With DFT-LDA, we obtain for wurtzite AlN with Ca on 8.33% of the cation sites and Zr on 8.33% of the cation sites ((0001) film at +1% biaxial strain, one quasi-random Al40Ca4Zr4N48 cell, uniform polarization reversal through the layered hexagonal structure) (remark: the same calculation in r2SCAN+rVV10 missed its lab check; real films switch at far lower fields) an intrinsic coercive field from the maximum slope of the switching path, forward of 24.5 MV/cm and an E_c,int from the path's maximum slope, backward direction of 23.6 MV/cm.